Computed values

cubic CdSiF6 (Fm-3m) was studied in DFT-r2SCAN, where its static dielectric constant κ equals 4.5.
cotunnite HfO2 (Pnma) was studied in AM05, where its computed band gap equals 3.31 eV. Experimentally, HfO2 (phase not stated) has a band gap of 5.8 eV.
RbNa2TaSe4 (I-42m) (at 8 GPa) was studied in DFT-PBEsol, where its cell volume per atom equals 24.1 Å^3/atom.
monoclinic BaY2O3 (C2/m) was studied in HISS, where its computed band gap equals 0.00 eV.
Within MACE-MPA-0 (machine-learned potential), tetragonal Cu2ZnGeTe4 (I-4) (under biaxial strain of -1.5% in the (001) plane) (remark: without LO-TO splitting) is found to have a highest optical phonon frequency at Γ of 190 cm⁻¹.
Within r2SCAN+D3(BJ), tetragonal SiS2 is found to have a frequency of the lowest Γ-point optical mode (negative values denote imaginary frequencies) of 131.2 cm⁻¹, an orientation-averaged phonon thermal conductivity at 300 K of 14.95 W/m·K, a phonon thermal conductivity perpendicular to the c-axis at 300 K of 13.18 W/m·K, a c-axis lattice thermal conductivity at 300 K of 18.50 W/m·K and an isotropic average of the lattice thermal conductivity tensor at 300 K in the absence of isotopic disorder of 15.24 W/m·K.
orthorhombic La2Ni2Sn (Immm) was studied in DFT-r2SCAN, where its ΔEf equals -0.53 eV per atom.
TiRuPdGa (I-4m2) was studied in DFT-HSE06, where its frequency of the lowest Γ-point optical mode (negative values denote imaginary frequencies) equals 139.8 cm⁻¹.
Within r2SCAN+D3(BJ), monoclinic Sb3AsO2S4 (Cm) is found to have a ΔEf of -0.57 eV per atom.
Within r2SCAN+rVV10, Mg2RhAu4 (I4/mmm) is found to have a density of states within about 0.2 eV of the Fermi energy of 0.318 states/eV per atom.
Within PET-OMAD-S (machine-learned potential), Ti2GaN (P63/mmc) is found to have a ΔEf of -1.36 eV per atom.
Within GAM, Ti5Pb (P2/m) is found to have a cell volume per atom of 18.5 Å^3/atom.
hexagonal CaZnOSe (P6_3mc) was studied in TM, where its electron band mass equals 0.22 m_0.
Within DFT-PBEsol, V4Pt (C2/m) is found to have a cell volume per atom of 13.3 Å^3/atom.
hexagonal YSH (P6_3/mmc) (under biaxial strain of -1% in the (11-20) plane) was studied in DFT-PBEsol, where its strain energy per atom equals 2.039 meV per atom and its mean biaxial stress (tension positive) equals -2.279 GPa.
MgSc2Ta (Cmmm) was studied in r2SCAN+SOC, where its computed band gap equals 0.00 eV.